Computed values

SnNb3S6 in P6322 | DFT-r2SCAN | resistivity at 300 K: 75.0 μΩ cm
full-Heusler Co2VSi | DFT-PBEsol | electron phonon coupling lambda (carriers by spin, minority): 0.55 | transport electron phonon coupling (carriers by spin, minority): 0.74